First-principles data

Within HSE06, an N dangling bond (backed by two Ga and one Al) near the interface of Al2O3 on Al0.25Ga0.75N(0001) (1.1 Å into the Al0.25Ga0.75N from interface 2, the N face, (000-1), of Al0.25Ga0.75N against Al2O3, total charge +1, reaction: among the atoms of N-H + H on an anion, a step that breaks N-H and O-H and forms N-H and O-H) (remark: one path at one site in one model; a more direct path may be much lower; more than one step, with one saddle converged; not checked against measurements) is found to have an energy of the transition state relative to the neutral dangling bond alone, H2 in the gas and a hole at the valence edge of Al0.25Ga0.75N of -2.99 eV.
a •N≡Ga3 center near the SiO₂ interface with polar Al₀.₂₅Ga₀.₇₅N surfaces (0.9 Å into the Al0.25Ga0.75N from interface 2, the N face, (000-1), of Al0.25Ga0.75N against SiO2, total charge +1, reaction: N-H + H on an anion → bare N + H2) was studied in r²SCAN (remark: one path at one site in one model; a lower spin state wasn't relaxed; not checked against measurements), where its energy of the transition state relative to the neutral dangling bond alone, H2 in the gas and a hole at the valence edge of Al0.25Ga0.75N equals 0.62 eV.